r2SCAN+rVV10 gives NH2 adsorbed on clean tetragonal W2N(001) (β-Mo2N type) (coverage 0.68 per nm², intact) (remark: the surface is metastable, as it has a lower form) a shortest bond from adsorbate N to surface W of 2.19 Å and a largest change in N-H bond length on adsorption of -0.012 Å.